Computed values

According to r²SCAN, Cu substituting for Mn in Y2MnGa3 (P63/mmc) (25% Cu) has a density of states within about 0.4 eV of the Fermi energy of 0.568 states/eV per atom, a spin polarization around the Fermi energy of 2.29 %, a total spin magnetic moment of the cell of 9.644 Bohr magnetons and a largest local spin magnetic moment μ_spin of 3.800 Bohr magnetons. According to r²SCAN, Y3PtZn2 (P-3m1) has a ΔHf of -0.72 eV atom⁻¹. According to GGA-PBEsol, the (001) facet of In6Zr5Hf (No. 71) (6.6 Å film) has a workfunction of 3.95 eV. According to SG4, FrICl2 (No. 166) has a C13 of 3.83 GPa, a C33 of 20.78 GPa, a C44 of 5.00 GPa, a ν_VRH of 0.252, a polycrystalline longitudinal sound velocity of 1.832 km s⁻¹ and a shear sound speed (polycrystalline) of 1.055 km s⁻¹. According to GGA-PBEsol, the (010) facet of AlGa2NAs2 (No. 8) (3.7 Å film) has a CBM depth below vacuum of 3.62 eV. According to HSE03, the (100) facet of ZnNi2Ca2 (No. 71) (8.2 Å film) has a workfunction of 3.03 eV. According to HSE, the (101) facet of Ru3HfSc2 (No. 123) (6.0 Å film) has a calculated band-gap energy of 0.00 eV. According to r²SCAN, Pt4MoW (No. 123) has a density of states within about 0.2 eV of the Fermi energy of 0.626 states/eV per atom. At the GGA-PBEsol level, a freestanding sheet of RhAg2Br6 (No. 162) (2 layers) shows a density of states within about 0.2 eV of the Fermi energy of 1.005 states/eV per atom. According to HSE06+D3(BJ), neutral Sn on the S site (site 9 of 9) in Sn4TiS9Se (No. 1) (30-atom cell, from the pure elements) (remark: doubtful: it includes the strain energy of another functional's geometry) has a defect formation enthalpy ΔHf of 1.94 eV. At the HSE level, a neutral Pt vacancy in Nb2PtGa3 (P63/mmc) (36-atom cell, from the pure elements) (remark: doubtful: it includes the strain energy of another functional's geometry) shows a defect formation enthalpy ΔHf of 2.52 eV. According to LDA, Li incorporated on the Na sublattice in sodium gallate (No. 122) (1 in 8) has a calculated widest band gap in the vicinity of the Fermi level of 2.801 eV and a calculated HOMO-LUMO gap of 2.801 eV. At the PET-OMat-S (machine-learned potential) level, Ni9Pb2Ge (P-3m1) shows a B0 of 154 GPa. According to TM, the (110) surface of SrCO3 (Ama2) (5.4 Å film) has a VBM depth below vacuum of 5.66 eV. At the PET-OMAD-S (machine-learned potential) level, the (111) surface of Sc2Ir6B (Fm-3m) (13.8 Å film) shows a surface formation energy of 2.39 J m⁻². At the PET-OMat-S (machine-learned potential) level, Zn incorporated on the Cu sublattice in Cu3YSe3 (No. 148) (1 in 12) shows a substitution energy E_sub of 0.28 eV. According to SevenNet-l3i5 (machine-learned potential), the (10-11) surface of CoAs2O6 (P-31m) (12.1 Å film) (remark: not the ground state) has a surface formation energy of 0.68 J m⁻². At the GGA-PBEsol level, a neutral Ca monovacancy in Rh2YCa (No. 123) (32-atom cell, from the pure elements) shows a defect formation enthalpy ΔHf of 3.31 eV. According to PBEsol+DMFT, Ni2CoB (No. 63) has a long-time d-shell moment in the paramagnet (maximum over sites) of 0.597 Bohr magnetons, a largest instantaneous d-shell moment m_inst of 1.523 Bohr magnetons and a quasi-particle mass in units of the bare band mass of 1.833. According to GGA-PBEsol, the (11-20) facet of Nb2CN (No. 187) (6.0 Å film) has a calculated band-gap energy of 0.00 eV. At the N12 level, neutral Y on the Cu site in CuScY (No. 107) (27-atom cell, from the pure elements) (remark: doubtful: it includes the strain energy of another functional's geometry) shows a defect formation enthalpy ΔHf of 1.60 eV. According to GGA-PBEsol, neutral La on the Ag site in Ga2AgLa2 (No. 12) (30-atom cell, from the pure elements) has a defect formation enthalpy ΔHf of 0.86 eV. According to GGA-PBEsol, the (11-20) surface of CoCu2Al (R3m) (7.8 Å film) has a density of states within about 0.2 eV of the Fermi energy of 0.741 states/eV per atom, a spin polarization around the Fermi energy of -37.91 % and a largest local spin magnetic moment μ_spin of 1.424 Bohr magnetons. According to HSE, V5Sb4 (I4/m) has a density of states within about 0.4 eV of the Fermi energy of 0.466 states/eV per atom.